First-principles data

gaseous SnMe3(CH2Ph), name: (benzyl)trimethyltin by r²SCAN-D4//ωB97X-D3(BJ) (remark: not checked against measurements; the ion is at best metastable) => adiabatic EA -0.12 eV, vertical photodetachment energy of the anion 0.88 eV
SiSiSi* dissociation to Si₂* + Si* at the (101̄5) surface of ruthenium by r²SCAN+rVV10//rev-vdW-DF2 (remark: not checked against measurements; an adsorbate's atoms are at most weakly bonded to each other) => energy change of the surface reaction, each species adsorbed on its own -0.23 eV
La,Nb-codoped polar orthorhombic HfO₂ (Pca2₁) with 3.12% La and 3.12% Nb on the cation sites, stress-free, one quasi-random Hf30LaNbO64 cell by HSE (remark: not checked against measurements) => calculated energy band gap (counting any defect levels) 4.73 eV
fluorinated anatase TiO2(101), with 10.3 F per nm², reaction Ti* + 4 F* + Al(CH3)3(g) → Ti vacancy + TiF3(CH3)(g) + AlF(CH3)2(g) at a top Ti atom (originally bonded to 4 O and 2 F), 1.16 nm² cell by HSE06-D3(BJ)//r²SCAN+rVV10 (remark: r2SCAN+rVV10 missed its lab check on which materials etch) => overall reaction energy, normalized per atom removed 3.53 eV
gaseous CuCp, name: (cyclopentadienyl)copper by r²SCAN-D4//ωB97X-D3(BJ) (remark: not checked against measurements) => ionization energy without geometry relaxation 7.44 eV, adiabatic ionization energy 7.34 eV, vertical electron affinity (VEA) 1.00 eV
monoclinic ZrO2 (space group P21/c), interstitial H next to interstitial H, charge +1, spin 1/2, about C1 symmetry, nucleus: H with 1 O at 0.98 Å and 1 Zr at 2.39 Å, part of the defect, 2.39 Å from the atom with the most spin by HSE (remark: this charge is never the stable one) => ¹H Fermi contact coupling 6.64 MHz, electron–nuclear dipolar coupling A_dip of ¹H (A∥ = A_iso + 2A_dip) 2.34 MHz, net spin within the atom's Voronoi cell 0.011 electrons, site-projected net spin of s character (PAW sphere) 0.002 electrons
low quartz (SiO₂), point defect As_{O}, net spin 1 μB at charge +2 and 0 μB at charge +1, in a metastable form at charge +1 by DD-r²SCAN (remark: it has rearranged away from the named sites; a lower electronic state was found; a lower state was found) => (2+/+) CTL above the VBM 4.94 eV, (2+/+) CTL below the CBM 5.64 eV
isolated neutral F–K diatomic system, lowest electronic state found, relative to the separate atoms by scalar-relativistic Hartree-Fock (remark: not checked against measurements) => energy relative to the separated atoms at R = 0.4 Å 818.5 eV, energy relative to the separated atoms at R = 0.45 Å 619.1 eV, energy relative to the separated atoms at R = 0.5 Å 469.0 eV, energy relative to the separated atoms at R = 0.6 Å 260.9 eV, energy relative to the separated atoms at R = 0.7 Å 147.5 eV, energy relative to the separated atoms at R = 0.8 Å 86.43 eV
gaseous WCp2H2, name: bis(cyclopentadienyl)dihydridotungsten by ωB97M-V without VV10//ωB97X-D3(BJ) (remark: not checked against measurements) => α_iso (static, electronic) 20.7 Å^3
amorphous form of InGaZnO₄, O atom (bonded to 1 In and 2 Ga; 3.78 Å from the defect) at interstitial H (charge -1; as H on metal; nearest metals Zn at 1.7 Å, In at 1.8 Å, Zn at 2.8 Å, In at 2.8 Å and Ga at 2.9 Å) by LAK on r²SCAN geometries (remark: such values missed their lab check; a learned potential made the glass; usually not the lowest form at this charge) => electric quadrupole coupling constant C_Q of the O-17 nucleus 4.17 MHz
gaseous WCl3(NMe2)3 by PBE0-D3(BJ) => electric dipole moment 4.94 D, orbital energy of the HOMO -6.78 eV, calculated HOMO-LUMO energy gap 3.81 eV, zero-point vibrational energy (ZPVE) 660.0 kJ mol⁻¹, standard entropy S° at 298 K 605 J/(mol K), harmonic IR peak position of the most intense band 3016 cm-1
Fd-3m Si with [Al_Si] = 1.5×10²¹ cm⁻³ (3.12% of lattice sites), periodic array of neutral dopants, at the undoped r2SCAN lattice, site symmetry -43m by r²SCAN (remark: not checked against measurements) => average first-shell distance around aluminum 2.422 Å, magnitude of the Al off-centring from the lattice site 0.00 Å, mean nearest-neighbour distance at the substitution site in the pristine host 2.357 Å
gas-phase oxidative addition Rh(C2H4)(acac) + CH3CH2I → Rh(C2H4)(C2H5)(acac)I, acac: acetylacetonate by ωB97X-D3(BJ) => Rh Hirshfeld charge (product) 0.42 e
C15 TaCr₂, r2SCAN structure by HSE => Fermi velocity averaged over the Fermi surface 5.32 ×10⁵ m/s
peracetic acid (PAA) oxidation of the Si–Si bond of the Si model cluster SiHF₂–SiH₃ in aqueous solution, 3 further explicit waters, etchant at 1 mol/L, multistep oxidation by ωB97M-V/SMD//B3LYP-D4 (remark: this method missed its lab check) => ΔG of the reactant complex vs. separated reactants (25 °C) 22.7 kJ mol⁻¹, G(adduct intermediate) − G(separated reactants) at 25 °C 30.3 kJ mol⁻¹, Gibbs energy of the second transition state relative to the separated reactants (2 Si-O bonds form, Si-Si breaks and O-O breaks, 25 °C) 57.2 kJ/mol, ΔG_PC relative to isolated reactants (T = 25 °C) -529.7 kJ mol⁻¹
near-interface Si dangling bond with three O back-bonds at SiO₂/Si-strained Si₀.₇₅Ge₀.₂₅(001), 3.6 Å into the amorphous SiO2 from interface 2, total charge 0, reaction: Si-H + HF → Si-F + H2 by r²SCAN + harmonic transition-state theory (remark: one path at one site in one model; the products have a lower arrangement; only H's modes are counted; no tunnelling; not checked against measurements) => k_H/k_D for the reverse reaction at 125 °C 1.6, k_H/k_D for the reverse reaction at 400 °C 1.8